Within r2SCAN, V6IrAl (Amm2) is found to have an absorption of a small sphere in water (400 to 700 nm) of 9.8 μm²/μm³ and an absorption of a small sphere in water (700 to 1350 nm) of 2.8 μm²/μm³.

Within r2SCAN+rVV10, tetragonal Ca2BiAs (P4/mmm, No. 123) is found to have an absorption of a small sphere in water (400 to 700 nm) of 36 μm²/μm³ and an absorption of a small sphere in water (700 to 1350 nm) of 1.4 μm²/μm³.

Within r2SCAN+rVV10, tetragonal Ba2MgPd4Bi3 (P-4m2, No. 115) is found to have an absorption of a small sphere in water (400 to 700 nm) of 25 μm²/μm³ and an absorption of a small sphere in water (700 to 1350 nm) of 7.6 μm²/μm³.

Within r2SCAN, rhombohedral YScSe2 (R-3m, No. 166) is found to have an absorption of a small sphere in water (400 to 700 nm) of 47 μm²/μm³ and an absorption of a small sphere in water (700 to 1350 nm) of 7.3 μm²/μm³.

Within r2SCAN, hexagonal AgNbSe2 (P63/mmc, No. 194) is found to have an absorption of a small sphere in water (400 to 700 nm) of 9.4 μm²/μm³ and an absorption of a small sphere in water (700 to 1350 nm) of 4.7 μm²/μm³.

Within r2SCAN, rhombohedral YSc2Rh4Zn (R-3m, No. 166) is found to have an absorption of a small sphere in water (400 to 700 nm) of 19 μm²/μm³ and an absorption of a small sphere in water (700 to 1350 nm) of 5.3 μm²/μm³.

Zr5Ni2Rh (I4/mcm) was studied in r2SCAN, where its absorption of a small sphere in water (400 to 700 nm) equals 14 μm²/μm³ and its absorption of a small sphere in water (700 to 1350 nm) equals 4.1 μm²/μm³.

Within r2SCAN, orthorhombic Ti2Rh5As (Pbam, No. 55) is found to have an absorption of a small sphere in water (400 to 700 nm) of 6.2 μm²/μm³ and an absorption of a small sphere in water (700 to 1350 nm) of 2.8 μm²/μm³.

YZr2RhPt2Zn3 (Amm2) was studied in r2SCAN, where its absorption of a small sphere in water (400 to 700 nm) equals 15 μm²/μm³ and its absorption of a small sphere in water (700 to 1350 nm) equals 6.4 μm²/μm³.

Within r2SCAN, tetragonal Mn2CrAl (P4/mmm, No. 123) is found to have an absorption of a small sphere in water (400 to 700 nm) of 14 μm²/μm³ and an absorption of a small sphere in water (700 to 1350 nm) of 5.8 μm²/μm³.

tetragonal Sc3Pd2Ag (P4/mmm, No. 123) was studied in r2SCAN, where its absorption of a small sphere in water (400 to 700 nm) equals 31 μm²/μm³ and its absorption of a small sphere in water (700 to 1350 nm) equals 7.1 μm²/μm³.

Within r2SCAN+rVV10, rhombohedral NbRuTe (R-3m, No. 166) is found to have an absorption of a small sphere in water (400 to 700 nm) of 6.7 μm²/μm³ and an absorption of a small sphere in water (700 to 1350 nm) of 1.6 μm²/μm³.

Zr5Ru (C2/m) was studied in r2SCAN, where its absorption of a small sphere in water (400 to 700 nm) equals 13 μm²/μm³ and its absorption of a small sphere in water (700 to 1350 nm) equals 4.9 μm²/μm³.

Within r2SCAN, trigonal LaAu2ZnGa2 (P-3m1, No. 164) is found to have an absorption of a small sphere in water (400 to 700 nm) of 16 μm²/μm³ and an absorption of a small sphere in water (700 to 1350 nm) of 5.4 μm²/μm³.

Within r2SCAN, La2RhAu3Zn4 (P-4m2) is found to have an absorption of a small sphere in water (400 to 700 nm) of 22 μm²/μm³ and an absorption of a small sphere in water (700 to 1350 nm) of 5.0 μm²/μm³.

HfRh4Zn3 (P4/mmm) was studied in r2SCAN, where its absorption of a small sphere in water (400 to 700 nm) equals 13 μm²/μm³ and its absorption of a small sphere in water (700 to 1350 nm) equals 6.0 μm²/μm³.

BaAg2Al2 (P4/nmm) was studied in r2SCAN, where its absorption of a small sphere in water (400 to 700 nm) equals 29 μm²/μm³ and its absorption of a small sphere in water (700 to 1350 nm) equals 4.7 μm²/μm³.

cubic YZr3N4 (Pm-3m, No. 221) was studied in r2SCAN, where its absorption of a small sphere in water (400 to 700 nm) equals 55 μm²/μm³ and its absorption of a small sphere in water (700 to 1350 nm) equals 1.1 μm²/μm³.

orthorhombic ScMgZn3 (Cmcm, No. 63) was studied in r2SCAN, where its absorption of a small sphere in water (400 to 700 nm) equals 16 μm²/μm³ and its absorption of a small sphere in water (700 to 1350 nm) equals 4.0 μm²/μm³.

Within r2SCAN, CaCoSi2 (P21/m) is found to have an absorption of a small sphere in water (400 to 700 nm) of 16 μm²/μm³ and an absorption of a small sphere in water (700 to 1350 nm) of 5.6 μm²/μm³.

monoclinic La3U2Tc4 (C2/m, No. 12) was studied in r2SCAN, where its absorption of a small sphere in water (400 to 700 nm) equals 11 μm²/μm³ and its absorption of a small sphere in water (700 to 1350 nm) equals 3.6 μm²/μm³.

Within r2SCAN, cubic NbFe4Pt (F-43m, No. 216) is found to have an absorption of a small sphere in water (400 to 700 nm) of 12 μm²/μm³ and an absorption of a small sphere in water (700 to 1350 nm) of 3.6 μm²/μm³.

monoclinic Cu5ZnGe (C2/c, No. 15) was studied in r2SCAN, where its absorption of a small sphere in water (400 to 700 nm) equals 20 μm²/μm³ and its absorption of a small sphere in water (700 to 1350 nm) equals 3.5 μm²/μm³.

orthorhombic Y2NiS (Cmcm, No. 63) was studied in r2SCAN, where its absorption of a small sphere in water (400 to 700 nm) equals 29 μm²/μm³ and its absorption of a small sphere in water (700 to 1350 nm) equals 6.7 μm²/μm³.

monoclinic Y6P3TeS2 (C2/m, No. 12) was studied in r2SCAN, where its absorption of a small sphere in water (400 to 700 nm) equals 9.5 μm²/μm³ and its absorption of a small sphere in water (700 to 1350 nm) equals 25 μm²/μm³.

Sc4RuCu (P4/mmm) was studied in r2SCAN, where its absorption of a small sphere in water (400 to 700 nm) equals 21 μm²/μm³ and its absorption of a small sphere in water (700 to 1350 nm) equals 5.5 μm²/μm³.

Within r2SCAN, orthorhombic Ir2In2Ga (Ibam, No. 72) is found to have an absorption of a small sphere in water (400 to 700 nm) of 17 μm²/μm³ and an absorption of a small sphere in water (700 to 1350 nm) of 7.2 μm²/μm³.

Within r2SCAN, rhombohedral Ba2Pd6GaAl (R-3m, No. 166) is found to have an absorption of a small sphere in water (400 to 700 nm) of 22 μm²/μm³ and an absorption of a small sphere in water (700 to 1350 nm) of 5.0 μm²/μm³.

cubic ScMgCu2 (Fm-3m, No. 225) was studied in r2SCAN, where its absorption of a small sphere in water (400 to 700 nm) equals 30 μm²/μm³ and its absorption of a small sphere in water (700 to 1350 nm) equals 3.8 μm²/μm³.

Within r2SCAN, monoclinic Rh2IrAl8 (Cm, No. 8) is found to have an absorption of a small sphere in water (400 to 700 nm) of 16 μm²/μm³ and an absorption of a small sphere in water (700 to 1350 nm) of 6.5 μm²/μm³.

Within r2SCAN, triclinic KH2C10O8S4 (P-1, No. 2) is found to have an absorption of a small sphere in water (400 to 700 nm) of 5.4 μm²/μm³ and an absorption of a small sphere in water (700 to 1350 nm) of 0.62 μm²/μm³.

rhombohedral AgGaAl2 (R-3m, No. 166) was studied in r2SCAN, where its absorption of a small sphere in water (400 to 700 nm) equals 5.7 μm²/μm³ and its absorption of a small sphere in water (700 to 1350 nm) equals 1.9 μm²/μm³.